Calculated properties

We ran r2SCAN+rVV10 on the reaction Mo(CO)6 → Mo(CO)5* + CO on (-111) facet of monoclinic HfO$_{2}$ bearing 2.3 terminal and 2.3 bridging hydroxyl (OH) groups per square nanometer (simulation cell cross-section 1.31 nm²) and found that its length of the new Mo-O bond in the product is 2.27 Å. When the reaction MoOCl4 → MoOCl3* + Cl* (opening one of the surface's Si-O bonds) on amorphous SiO2 with 4.1 F per nm² (1.45 nm² cell) is calculated with r2SCAN+rVV10 (remark: one patch of a glass that a learned potential made; the slab has a lower form), the length of the new Mo-O bond in the product is 1.90 Å and the length of the new Cl-Si bond in the product is 2.03 Å.